First-principles data

- SrAl2HfO6 in P4/mmm, no. 123: GGA-PBE m_e* 0.58 m0
- Janus SnSSe: MS2 m_e* 0.34 m0
- MgCdAl4O8 in F-43m, no. 216: DFT-LDA m_e* 0.35 m0
- Na2ZnBr4 in Pnma, no. 62, under biaxial strain of -0.8% in the (001) plane: GGA-PBEsol m_e* 0.35 m0
- Ta3NbO10 in Amm2, no. 38, under biaxial strain of -3.6% in the (001) plane: WC m_e* 1.26 m0
- Ga3AlO6 in Cm: GGA-PBEsol m_e* 0.27 m0
- ZrCl4 in P2/c, no. 13, at 6 GPa: r2SCAN+D3(BJ) m_e* 1.25 m0
- Ta3VO10 in Cm, no. 8: GGA-PBE (remark: doubtful) m_e* 0.91 m0
- MnGeO3 ilmenite: GGA-PBEsol m_e* 0.32 m0
- Mo2SSe3 in P-3m1, no. 164: r2SCAN+rVV10 m_e* 0.58 m0
- In2GaBAs4 in I-4, no. 82, under biaxial strain of +2% in the (100) plane: mBJ m_e* 0.08 m0
- GaAl3O6 in Cm, no. 8, under biaxial strain of -1% in the (100) plane: GGA-PBE m_e* 0.35 m0